CHCCHC(ads) → CCHCC(ads) + H(ads) on HfSi(210) (Si termination, b < c < a setting) by RPBE//rev-vdW-DF2 (remark: not checked against measurements) -> reaction energy relative to isolated adsorbed species, without coadsorbate interactions 0.75 eV
reaction CH4* → CH3* + H* on Mo(321) precovered with 7.2 CH3 per nm², lateral cell area: 1.11 nm² by optB88-vdW//rev-vdW-DF2 (remark: not checked against measurements; the search may have missed a lower arrangement of the layer) -> reaction energy relative to isolated adsorbed species, without coadsorbate interactions -0.27 eV
pristine AlN(10-10), etch step CCl4(g) → CCl3 (on 2 Al) + Cl (on 1 Al), where the CCl3 is held only through its Cl, with no bond from its C to the surface (CCl4 breaking its C-Cl bond), 0.93 nm² slab model by HSE06-D3(BJ)//r2SCAN+rVV10 (remark: not checked against measurements; a far lower form of the product probably exists) -> E(product) − E(separated reactants) -1.43 eV
hydroxylated α-Al2O3(0001), with 15.3 bridging OH per nm², reaction O-H* + BEt3 → O-BEt2* + C2H6 (first ligand exchange), 1.37 nm² cell by rev-vdW-DF2//r2SCAN+rVV10 (remark: not checked against measurements; other bonds change too) -> E(separated products) − E(separated reactants) -1.20 eV, reaction energy from isolated reactants to adsorbed products (before desorption) -1.46 eV, desorption energy of the gas-phase product 0.26 eV
reaction HiPr-amd* → iPr-amd* + H* on Al/Cu-terminated θ-CuAl2(101), HiPr-amd: N,N'-diisopropylacetamidine, iPr-amd: N,N'-diisopropylacetamidinate by RPBE//rev-vdW-DF2 (remark: not checked against measurements) -> reaction energy relative to isolated adsorbed species, without coadsorbate interactions 0.06 eV
the reaction SiH3Cl* → SiH3* + Cl* on Ni/Si-terminated NiSi(111) precovered with 1.9 (Cp) per nm², 1.54 nm² cell by optB88-vdW//rev-vdW-DF2 (remark: not checked against measurements; an adsorbed state may be short-lived) -> reaction energy relative to isolated adsorbed species, without coadsorbate interactions -1.49 eV
the reaction AlCl2* + NiCl2* → AlCl3* + NiCl* on Al-terminated Ni2Al3(10-11) by optB88-vdW//rev-vdW-DF2 (remark: this method puts whole depositions too far uphill) -> reaction energy relative to isolated adsorbed species, without coadsorbate interactions -0.36 eV
4H-SiC(0001) with a single hydrogen atom chemisorbed on each first-layer Si atom, etch step (*C)2SiF2 + HF(g) + H2O(g) → (*C)SiF3 + *CH + H2O(g) (HF breaking the Si-C back bond, with H2O as the proton's relay; once the site has reacted with 1 HF), 0.98 nm² slab model by rev-vdW-DF2//r2SCAN+rVV10 (remark: not checked against measurements; on the hexagonally stacked one of this polytype's two terraces) -> ΔE_r for the most favorable site identified (isolated reactants → isolated products) -0.75 eV
reaction Rh(Cp)* + H* → Rh* + CpH* on Rh(100) by r2SCAN+rVV10//rev-vdW-DF2 (remark: this method puts whole depositions too far uphill) -> reaction energy relative to isolated adsorbed species, without coadsorbate interactions 0.29 eV
Ge(111) capped by a monolayer of Br, one on each topmost Ge, etch step F2(g) → 2 F (together on the site's own Ge), with the surface's Ge-Ge (the named bond) and Ge-Ge (the named bond) parted, which frees GeBr2F2 (the first reaction of F2 near the Ge-Ge back bond of (*Ge)2GeBr2; once the site has reacted with 1 Br2), A = 1.25 nm² per surface cell by HSE06-D3(BJ)//r2SCAN+rVV10 (remark: not checked against measurements; an adsorbed atom starts beneath the surface; includes the strain of a crowded layer) -> E(product) − E(separated reactants) -8.00 eV
N2H4* → 2 NH2* over iridium(211) bearing 1.6 (EtCp) per nm², lateral cell area: 1.82 nm² by r2SCAN+rVV10//rev-vdW-DF2 (remark: not checked against measurements) -> reaction energy relative to isolated adsorbed species, without coadsorbate interactions -2.62 eV
the reaction Cu(C2H5)* + H* → Cu* + C2H6* on Al/Cu-terminated η2-CuAl(001) (axes b < c < a) by RPBE//rev-vdW-DF2 (remark: this method puts whole depositions too far uphill) -> reaction energy relative to isolated adsorbed species, without coadsorbate interactions -0.15 eV